## interstitial-type O defect near the boundary of non-crystalline HfO2 on non-crystalline In2O3, charge-dependent bonding (0: 3 Hf + 1 O, -2: 3 Hf), 3.4 Å within a-HfO2 from interface 2
HSE06 hybrid DFT results
remark: one site in one model; a metastable level; its depth differs with its charge; this method missed its lab check
-1/-2 CTL referenced to the VBM of amorphous In2O3: 1.96 eV
trap depth below the conduction band of amorphous In2O3, -1/-2 transition: 0.08 eV
-1/-2 CTL referenced to the VBM of amorphous HfO2: 1.98 eV
trap depth below the conduction band of amorphous HfO2, -1/-2 transition: 3.57 eV